Task: estimate the r2SCAN meta-GGA result for triclinic Zr7Ca2O16 [No. 2].
Answer: energy above the convex hull of competing phases 13 meV/atom

Task: estimate the r²SCAN+U result for monoclinic OsFeCa2O6 [No. 14].
Answer: energy above the convex hull of competing phases 26 meV/atom